Computed values

| Compound | System | Functional | Ground-state multiplicity |
|---|---|---|---|
| gaseous W(CO)5(NH3)⁻ | in loosely held pieces, anion of: amminepentacarbonyltungsten | ωB97M-V//ωB97X-D3(BJ) | 2 |